Simulation summary

cubic Ba<sub>2</sub>PbSnO<sub>6</sub> in Fm-3m, No. 225 by WC => E<sub>form</sub> -2.0 eV/atom
InSb by rSCAN => E<sub>form</sub> -0.2 eV/atom [experimental value: formation enthalpy = -30.5 kJ/mol, or -0.158 eV/atom (zincblende, 300 K)]
Sc6GaN7 in Immm by SevenNet-l3i5 (machine-learned potential) => E<sub>form</sub> -1.7 eV/atom
monoclinic ordered KCl<sub>0.5</sub>Br<sub>0.5</sub> in Cm, No. 8 by SevenNet-0+D3(BJ) (machine-learned potential) => E<sub>form</sub> -2.1 eV/atom
monoclinic HfPt<sub>2</sub>NiSi<sub>4</sub> in Pm, No. 6 by DFT (LDA) (remark: doubtful: it includes the strain energy of another functional's geometry) => E<sub>form</sub> -0.6 eV/atom
trigonal MgCd<sub>2</sub>CoO<sub>4</sub> in P3m1, No. 156 by DFT (LDA) (remark: not the ground state; doubtful: it includes the strain energy of another functional's geometry) => E<sub>form</sub> -1.5 eV/atom
hexagonal Y<sub>2</sub>CrCoO<sub>6</sub> in P-6m2, No. 187 by DFT-PBE (remark: doubtful: it includes the strain energy of another functional's geometry) => E<sub>form</sub> -2.4 eV/atom
orthorhombic Cr<sub>2</sub>AlB<sub>2</sub> in Cmmm, No. 65 by AM05 (remark: doubtful: it includes the strain energy of another functional's geometry) => E<sub>form</sub> -0.5 eV/atom
trigonal ordered Sc<sub>0.25</sub>Ga<sub>0.25</sub>Al<sub>0.5</sub>N in P3m1, No. 156 by PET-OMAD-S (machine-learned potential) => E<sub>form</sub> -1.3 eV/atom
hexagonal Cs2HfPCl in P-6m2 by DFT-r2SCAN => E<sub>form</sub> -0.9 eV/atom
L12 Pt<sub>3</sub>Ag by DFT-PBE => E<sub>form</sub> 0.0 eV/atom
hexagonal KV<sub>3</sub>Ge<sub>2</sub>O<sub>9</sub> in P6<sub>3</sub>/mmc, No. 194 by PBE+U => E<sub>form</sub> -2.4 eV/atom